Within r²SCAN, tetragonal Ti₂NiZn₅ [I4/mmm, no. 139] is found to have a lattice constant a of 3.862 Å and a lattice constant c of 14.86 Å. Substitutional Cd on the Tl site in rhombohedral Na₂AgTlCl₆ [R3, no. 146] (substituted fraction x = 1/4) was studied in r²SCAN, where its lattice constant a equals 6.864 Å, its lattice constant c equals 18.32 Å, its mean distance from the doped site to its 6 nearest neighbours equals 2.644 Å and its change in volume per atom equals -1.082 %. Within GGA-PBEsol, tetragonal Rh₂PdSi₂ [P4/mbm, no. 127] is found to have a lattice constant a of 6.898 Å and a lattice constant c of 2.777 Å. Within GGA-PBEsol, orthorhombic Ge₂Si₃C₃ [Amm2, no. 38] is found to have a lattice constant a of 3.256 Å, a lattice constant b of 6.827 Å and a lattice constant c of 9.560 Å. Within r²SCAN+D3(BJ), orthorhombic MoSSe [Pmma, no. 51] is found to have a lattice constant a of 12.71 Å, a lattice constant b of 3.235 Å and a lattice constant c of 5.597 Å. hexagonal La2O3 [P-3m1] was studied in r²SCAN, where its lattice constant a equals 3.935 Å and its lattice constant c equals 6.127 Å. Experimentally, it has a = 3.94 Å (hP5). tetragonal Be₂Zn₃SSe₄ [I4̄m2, no. 119] was studied in HSE, where its lattice constant a equals 3.814 Å and its lattice constant c equals 27.45 Å. Within r²SCAN, triclinic RbAg₃Te₂ [P1̄, no. 2] is found to have a lattice constant a of 4.607 Å, a lattice constant b of 9.095 Å and a lattice constant c of 9.304 Å. Within r²SCAN+D3(BJ), Sc substituting for Hf in HfS3 [P21/m] (1 in 8) is found to have a lattice constant a of 5.113 Å, a lattice constant b of 3.574 Å, a lattice constant c of 9.019 Å, a mean distance from the doped site to its 8 nearest neighbours of 2.653 Å and a change in volume per atom of 0.303 %. Substitutional As on the Se site in monoclinic Cu₂HgSnSeTe₃ [Cm, no. 8] (substituted fraction x = 1/4) was studied in r²SCAN, where its lattice constant a equals 8.697 Å, its lattice constant b equals 8.676 Å, its lattice constant c equals 7.453 Å, its mean distance from the doped site to its 4 nearest neighbours equals 2.469 Å and its change in volume per atom equals -0.404 %. Within r²SCAN, KMnSbCl6 [P312] is found to have a lattice constant a of 6.761 Å and a lattice constant c of 6.768 Å. Within r²SCAN, Lu2Ge2O7 [C2/m] is found to have a lattice constant a of 6.861 Å, a lattice constant b of 8.991 Å and a lattice constant c of 4.953 Å.